r2SCAN+rVV10 run on CdSiAs2 (P-4m2) finished: crystallographic density Dx = 5.08 g/cm^3, energy above the lowest-energy combination of other phases = 98 meV per atom, cohesive energy (E_coh) = 3.16 eV per atom [experiment: CdSiAs2 (chalcopyrite, I-42d): density = 5.12 g/cm³ (from lattice constants)]
r²SCAN run on Zn2CrSe3 (Imm2) finished: crystallographic density Dx = 4.99 g/cm^3, energy above the lowest-energy combination of other phases = 120 meV per atom, cohesive energy (E_coh) = 3.03 eV per atom, D(EF) = 0.44 per eV per atom
r²SCAN run on MoAlP (I4mm) finished: crystallographic density Dx = 6.15 g/cm^3, cohesive energy (E_coh) = 4.72 eV per atom, D(EF) = 0.082 per eV per atom
r²SCAN run on HfZrNbAl (Amm2) finished: crystallographic density Dx = 8.27 g/cm^3, energy above the lowest-energy combination of other phases = 46 meV per atom, cohesive energy (E_coh) = 5.77 eV per atom, D(EF) = 0.72 per eV per atom
r²SCAN run on Ba2Mn3GaGeAs3 (P1) finished: crystallographic density Dx = 5.69 g/cm^3, energy above the lowest-energy combination of other phases = 83 meV per atom, cohesive energy (E_coh) = 3.69 eV per atom, D(EF) = 0.07 per eV per atom
r²SCAN run on NaHg4 (I4/m) finished: crystallographic density Dx = 10.92 g/cm^3, energy above the lowest-energy combination of other phases = 0 meV per atom, cohesive energy (E_coh) = 0.76 eV per atom, D(EF) = 0.21 per eV per atom
r²SCAN run on AgBiHfTiO6 (R3) finished: crystallographic density Dx = 8.33 g/cm^3, energy above the lowest-energy combination of other phases = 72 meV per atom, cohesive energy (E_coh) = 5.75 eV per atom
r2SCAN+rVV10 run on cubic GeTe finished: crystallographic density Dx = 6.33 g/cm^3, cohesive energy (E_coh) = 3.30 eV per atom [experiment: density = 5.97 g/cm³ (NaCl type, solid at the melting point); GeTe (R3m): cohesive energy = 589 kJ/mol (heats of formation)]
r²SCAN run on GeSiAs2 (P2/m) finished: crystallographic density Dx = 3.27 g/cm^3, energy above the lowest-energy combination of other phases = 24 meV per atom, cohesive energy (E_coh) = 3.63 eV per atom
r²SCAN run on ZrNiGe (P-62m) finished: crystallographic density Dx = 7.91 g/cm^3, energy above the lowest-energy combination of other phases = 98 meV per atom, cohesive energy (E_coh) = 5.50 eV per atom, D(EF) = 0.51 per eV per atom
r²SCAN run on CaHfV2O8 (I-4) finished: crystallographic density Dx = 5.59 g/cm^3, energy above the lowest-energy combination of other phases = 20 meV per atom, cohesive energy (E_coh) = 6.43 eV per atom
r²SCAN run on D019 Co3Pt finished: crystallographic density Dx = 12.88 g/cm^3, energy above the lowest-energy combination of other phases = -49 meV per atom, cohesive energy (E_coh) = 5.08 eV per atom, D(EF) = 0.49 per eV per atom
r²SCAN run on TiTa3C2 (Pm) finished: crystallographic density Dx = 12.51 g/cm^3, energy above the lowest-energy combination of other phases = 64 meV per atom, cohesive energy (E_coh) = 7.91 eV per atom, D(EF) = 0.61 per eV per atom
r²SCAN run on CsMoBr4 (P21/c) finished: crystallographic density Dx = 4.31 g/cm^3, energy above the lowest-energy combination of other phases = 40 meV per atom, cohesive energy (E_coh) = 3.17 eV per atom
r²SCAN run on ReGaSi (I4mm) finished: crystallographic density Dx = 11.54 g/cm^3, cohesive energy (E_coh) = 5.29 eV per atom
r²SCAN run on Co2Ni (Pnma) finished: crystallographic density Dx = 9.24 g/cm^3, energy above the lowest-energy combination of other phases = 13 meV per atom, cohesive energy (E_coh) = 4.68 eV per atom, D(EF) = 0.68 per eV per atom